optB88-vdW//rev-vdW-DF2 predicts that CH<sub>3</sub>CH<sub>2</sub>I(ads) → C<sub>2</sub>H<sub>5</sub>(ads) + I(ads) on acetylacetonate-covered Mo(110) (2.3 ligands/nm²) (1.75 nm² cell, acac: acetylacetonate) (remark: the same calculation in rev-vdW-DF2 missed its lab check on clean surfaces' barriers; the layer rearranges into a higher form than its reference, and a lower one may exist; the layer has a lower arrangement that the search missed) has an E<sub>a</sub> of the reverse step, with the products adsorbed apart as the reference of 2.53 eV.
RPBE//rev-vdW-DF2 predicts that the reaction CH3CH2I* → CH2CH2I* + H* on Ru(0001) precovered with 4.9 I per nm² (1.02 nm² cell) (remark: an adsorbed state may be short-lived) has an E<sub>a</sub> of the reverse step, with the products adsorbed apart as the reference of 0.52 eV.
r2SCAN+rVV10//rev-vdW-DF2 predicts that the reaction SiH3Cl* → SiH3* + Cl* on Co/Si-terminated CoSi(100) precovered with 4.3 PF3 per nm² (1.17 nm² cell) (remark: the same calculation in rev-vdW-DF2 missed its lab check on clean surfaces' barriers; the slab's lower magnetic state isn't used) has an E<sub>a</sub> of the reverse step, with the products adsorbed apart as the reference of 1.06 eV, an E<sub>TS</sub> − E(gas-phase reactant) of -0.61 eV and a ΔE<sub>TS</sub> relative to the clean surface (gas-phase reference for both) of 0.73 eV.
RPBE//rev-vdW-DF2 predicts that SiCl<sub>4</sub>* → SiCl<sub>3</sub>* + Cl* on Si-terminated tetragonal WSi<sub>2</sub>(112) with 4.8 Cl/nm² preadsorbed (1.24 nm² of surface per periodic cell) (remark: the surface itself rearranges; the layer rearranges into a higher form than its reference, and a lower one may exist; the barrier may be too high, as the path starts above the reactants' lowest state) has an E<sub>a</sub> of the reverse step, with the products adsorbed apart as the reference of 1.69 eV.